First-principles data

formula & case & functional & remark & net s spin on the atom (in its PAW sphere) [electrons] & net p spin on the atom (in its PAW sphere) [electrons] & net d spin on the atom (in its PAW sphere) [electrons] \\
\hline
amorphous gallium zinc oxide with an atomic Ga:Zn ratio of 5:1 & Ga atom (neighbours O at 1.82, 1.83 and 1.84 Å; nearest metal Ga at 2.80 Å; 1.68 Å from the defect) at an O vacancy with one H 2.5 Å away (charge 0; as H on metal; the missing O was bonded to 2 Ga and 1 Zn; the metals nearest to the vacant site are Ga at 1.7 Å, Ga at 1.8 Å, Zn at 2.4 Å, Ga at 2.9 Å and Ga at 3.1 Å) & r2SCAN & a learned potential made the glass; this form is never the stable one in HSE06 & 0.029 & 0.069 & 0.021 \\